{"formula": "KHgInCl6", "sg": "P-31c", "xc": "r2SCAN+rVV10 shifted to the HSE06 gap", "energy at which direct absorption first reaches 1 per micrometre [eV]": 4.60, "calculated excess of the optical onset over the energy gap [eV]": 0.41, "energy at which direct absorption first reaches 10 per micrometre [eV]": 5.16, "direct-transition absorption coefficient α(589 nm) [per μm]": 0.00, "theoretical maximum power conversion efficiency of a 0.5 μm thick solar cell from direct absorption [%]": 0.0}
{"formula": "C12H10BiBr3N2", "sg": "P-1", "xc": "r2SCAN+rVV10 shifted to the HSE06 gap", "energy at which direct absorption first reaches 1 per micrometre [eV]": 3.08, "calculated excess of the optical onset over the energy gap [eV]": 0.12, "energy at which direct absorption first reaches 10 per micrometre [eV]": 3.25, "direct-transition absorption coefficient α(589 nm) [per μm]": 0.00, "theoretical maximum power conversion efficiency of a 0.5 μm thick solar cell from direct absorption [%]": 3.5}
{"formula": "YScO3", "sg": "Imma", "xc": "r2SCAN shifted to the HSE06 gap", "energy at which direct absorption first reaches 1 per micrometre [eV]": 5.80, "calculated excess of the optical onset over the energy gap [eV]": 0.58, "energy at which direct absorption first reaches 10 per micrometre [eV]": 6.37, "direct-transition absorption coefficient α(589 nm) [per μm]": 0.00, "theoretical maximum power conversion efficiency of a 0.5 μm thick solar cell from direct absorption [%]": 0.0}
{"formula": "Pb3GaCl7", "sg": "C2/m", "xc": "r2SCAN+rVV10 shifted to the HSE06 gap", "energy at which direct absorption first reaches 1 per micrometre [eV]": 4.34, "calculated excess of the optical onset over the energy gap [eV]": 0.35, "energy at which direct absorption first reaches 10 per micrometre [eV]": 4.62, "direct-transition absorption coefficient α(589 nm) [per μm]": 0.00, "theoretical maximum power conversion efficiency of a 0.5 μm thick solar cell from direct absorption [%]": 0.0}